DFT results

trigonal BGaAlSb₃(11-20) [P3m1, #156], 8.3 Å thick film / PBEsol / computed direct gap E_g,dir 0.658 eV
orthorhombic TiNiAl₄(010) [Amm2, #38], 5.9 Å thick film / PBEsol / average DOS within approximately ±0.2 eV of the Fermi level 0.683 states/eV per atom